Calculated properties

P_In point defect close to the Al2O3/InP(001) interface, In-terminated on the InP side, 0.9 Å into the InP from interface 1, the upper cation-terminated (001) face of InP against Al2O3, at a site bonded to 2 O + 2 P | HISS (remark: one site in one model; shallow levels aren't counted; includes a wider rearrangement of the stack) | lowest-energy charge state with the Fermi level at the InP valence band edge: 2 e | most stable defect charge when the Fermi energy is at the bottom of the InP conduction band: 0.00 e